[LAK on r2SCAN geometries] amorphous InGaZnO_x (In/Ga/Zn molar ratio 3/1/1), O atom (bonded to 2 In, 1 Ga and 1 Zn; 3.56 Å from the defect) at an O vacancy with one H 2.8 Å away (charge -1; as H on metal; the missing O was bonded to 3 In; the metals nearest to the vacant site are In at 1.6 Å, In at 1.8 Å, In at 2.3 Å, In at 3.2 Å and Ga at 3.6 Å) (remark: such values missed their lab check; a learned potential made the glass; it may ionize in a larger cell; metals trap two of the electrons, and in HSE06 such forms are almost never as stable as charge +1; the sign means little, as η is near 1): C_Q(¹⁷O) = 2.71 MHz
[DD-r2SCAN] alpha-quartz SiO₂, B interstitial defect, total magnetic moment 0 μB for q = +3 and 1 μB for q = +2 (remark: one charge is never the lowest (negative U); an unsure charge correction; such values missed their lab check): Franck–Condon relaxation energy in charge state +3 after a vertical transition from charge state +2 = 3.88 eV
[DFT (LDA)] cation-codoped polar orthorhombic HfO₂ containing La (6.25% of cation sites) and Nb (6.25% of cation sites), (001) epitaxial film, biaxial strain of +2%, alloy modelled by one Hf₂₈La₂Nb₂O₆₄ SQS, spatially uniform switching via a tetragonal structure (remark: not checked against measurements; the tetragonal structure is distorted): ΔE(reversed − initial), same dopant site occupancy = -5.3 meV per formula unit, half of the polarisation reversal 2P_s along the c-axis = 48.1 μC/cm2
[DFT-r2SCAN] TaC (Fm-3m), S at a vacancy trap on the C sublattice, S adjacent to 6 Ta and 12 C: Bader charge on S = -1.31 e, volume of the S atom's Bader basin = 15.8 Å³